First-principles data

* non-crystalline SiO₂ with 4.1 surface OH per nm², reaction O-H* + O-SiH2Me* → (O)2SiHMe* + H2 (later ligand exchange; following O-H* + SiH3Me → O-SiH2Me* + H2; the grafted Si is bonded to one O of the surface), 1.45 nm² cell: r2SCAN+rVV10 (remark: this method missed its lab check on barriers; one patch of a glass that a learned potential made) barrier height 1.30 eV, ΔE‡_rev (adsorbed products) 2.09 eV
* fluorinated Y₂O₃(111) surface of the bixbyite phase at a F coverage of 3.1 nm⁻², ligand transfer F* + SiCl2(CH3)2 → Cl* + SiFCl(CH3)2, which hands Cl to a top Y atom (originally bonded to 3 O and 3 F), 1.94 nm² cell: ωB97M-V//r2SCAN+rVV10 (remark: r2SCAN+rVV10 missed its lab check on barriers; the reagent may bind far more strongly at the surface's O) ΔE‡ relative to the adsorbed state 1.12 eV, Ea,overall (largest rise from any state to a later one, incl. desorption) 1.12 eV
* Si₀.₅Ge₀.₅(100)(2×1) with one F per dimer atom, etch step F2(g) → F (on a further Ge) + F (on a further Si), with the surface's Ge-Si parted (the first reaction of F2 near the Si-Ge back bond of (*Ge)SiF3; once the site has reacted with 2 F2), near the site: one Ge atom starts bonded to Si at 2.36, Ge at 2.43, Ge at 2.44, Ge at 2.45 Å, 1.22 nm² cell: HSE06-D3(BJ)//r2SCAN+rVV10 with a ωB97M-V cluster correction (remark: r2SCAN+rVV10 missed its lab check on barriers; another bond may react more easily; one random arrangement of the alloy; the saddle may be that of another motion) ΔE‡ relative to the adsorbed state 0.08 eV, transition-state energy relative to the separated reactants 0.01 eV, Eb,rev 7.71 eV, overall barrier (largest rise from any state to a later one) 0.08 eV
* hydrogen-passivated Ge(100)-2×1 surface with one hydrogen atom on each dimer atom, etch step (*Ge)GeF3 + HF(g) + NH3(g) → *GeH + GeF4(g) + NH3(g) (HF breaking the last Ge-Ge back bond, with NH3 as the proton's relay; once the site has reacted with 2 HF), 1.28 nm² cell: rev-vdW-DF2//r2SCAN+rVV10 (remark: r2SCAN+rVV10 missed its lab check on barriers; a higher saddle may lie on the way; the saddle covers only part of the step) intrinsic activation barrier (referenced to the adsorbed reactants) 1.54 eV, transition-state energy relative to the separated reactants 0.37 eV, effective activation energy Ea,eff (largest rise from any state to any subsequent state, desorption included) 1.74 eV